First-principles data

Calculations on tetragonal Al5P3As2 [I-4m2, no. 119] with GGA-PBE yield a lowest q = 0 optical phonon frequency ν_opt (minus sign if imaginary) of 78.23 cm⁻¹. With PBE+D3(BJ), we obtain for hexagonal W3MoS8 (tungsten molybdenum sulfide) [P-6m2, no. 187] (P = 2 GPa) an average volume per atom of 17 Å3/atom. With GGA-PBEsol, we obtain for monoclinic Cr2TiS4 (chromium titanium sulfide) [C2/m, no. 12] a calculated energy band gap of 0.0 eV. With r2SCAN+rVV10, we obtain for tetragonal PbAl2HfO6 (lead aluminum hafnium oxide) [P4/mmm, no. 123] a hole effective mass (harmonic mean over directions) of 0.474 m0, a modulus of rigidity (Hill average) of 137.8 GPa, an E_Hill of 342.2 GPa, an elastic stiffness coefficient c11 of 379.8 GPa and an elastic stiffness coefficient c12 of 167.9 GPa.